Computed values

MACE-MPA-0 (machine-learned potential) predicts that Al3Ru6Nb2Ti (001) (Immm) (d_slab = 12.9 Å) has a specific surface energy of 2.35 J/m2.

PBEsol predicts that W6V7 (10-11) (R-3m) (d_slab = 12.6 Å) has a specific surface energy of 3.26 J/m2.

LDA predicts that Al3CuNi3 (11-20) (R3m) (d_slab = 6.7 Å) (remark: doubtful: it includes the strain energy of another functional's geometry) has a specific surface energy of 1.63 J/m2.

HSE06 predicts that Mn2La3N5 (100) (Immm) (d_slab = 3.6 Å) (remark: not the ground state; doubtful: it includes the strain energy of another functional's geometry) has a specific surface energy of 0.62 J/m2.

HSE12s gives the (100) surface of Zr6PdIn (I4/mmm) (11.0 Å film) (remark: doubtful: it includes the strain energy of another functional's geometry) a specific surface energy of 1.63 J/m2.

r²SCAN predicts that Al2InPSb2 (11-20) (P3m1) (d_slab = 8.5 Å) has a specific surface energy of 0.46 J/m2.

HSE06 gives the (100) surface of Sc4TiO4Se4 (C2/m) (13.1 Å film) (remark: doubtful: it includes the strain energy of another functional's geometry) a specific surface energy of 0.87 J/m2.

HSE06 predicts that Al2NiLu (110) (Cmcm) (d_slab = 11.1 Å) (remark: doubtful: it includes the strain energy of another functional's geometry) has a specific surface energy of 1.87 J/m2.